Crystal	Space group	Functional	Result
palladium beryllium phosphide (Pd₅Be₄P)	Cmmm	r2SCAN	ρ 8.08 g/cc; ΔE vs. competing phases 81 meV/atom; cohesion energy 4.39 eV per atom; DOS at the Fermi level 0.29 per eV per atom
chromium manganese carbide (Cr₂MnC₂)	Pnma	r2SCAN	ρ 6.76 g/cc; ΔE vs. competing phases 34 meV/atom; cohesion energy 5.08 eV per atom; DOS at the Fermi level 0.52 per eV per atom
iron palladium carbide (Fe₁₅Pd₄₄C)	P4/m	r2SCAN	ρ 10.72 g/cc; ΔE vs. competing phases 80 meV/atom; cohesion energy 4.38 eV per atom; DOS at the Fermi level 0.47 per eV per atom
KAg₂₃YNi₇F₄₈	P1̄	r²SCAN+U	ρ 5.94 g/cc
Ca₂VSbO₆	Cmc2₁	r2SCAN	ρ 3.92 g/cc; ΔE vs. competing phases -6 meV/atom; cohesion energy 5.56 eV per atom
Hf₂Zr₅B₄N₄	R3̄m	r2SCAN	ρ 8.39 g/cc; ΔE vs. competing phases 55 meV/atom; cohesion energy 7.12 eV per atom; DOS at the Fermi level 0.36 per eV per atom
calcium nickel silicide (Ca₆Ni₁₆Si₇)	R3m	r2SCAN	ρ 5.51 g/cc; ΔE vs. competing phases 64 meV/atom; cohesion energy 4.58 eV per atom; DOS at the Fermi level 0.39 per eV per atom
LaPd6Sn	Fm-3m	r2SCAN	ρ 10.84 g/cc; cohesion energy 4.61 eV per atom; DOS at the Fermi level 0.269 per eV per atom